CoPtNi2Si4 in #11 (+1.6% biaxial strain in the (001) plane) was studied in DFT (PBE), where its volume equals 13 A^3/atom.

Within HSE06@PBE, Cd3SeTe2 in #119 (-3.6% uniaxial strain along [100], other dimensions held) is found to have a theoretical minimum direct energy gap of 1.240 eV.

Fe6CoPt in #38 was studied in SCAN (remark: doubtful: it includes the strain energy of another functional's geometry), where its formation energy per atom equals -0.2 eV/atom.

Within DFT (PBEsol), ordered Sn0.5Si2Ge1.5C in #8 (+1% uniaxial strain along [001]) is found to have a volume of 17 A^3/atom.